MACE-MPA-0 (machine-learned potential) run on PbTiO₃ in R3m, +2% strain along the [0001] axis, no transverse cell relaxation finished: strain energy = 2.695 meV per atom, uniaxial stress (tension positive) = 3.228 GPa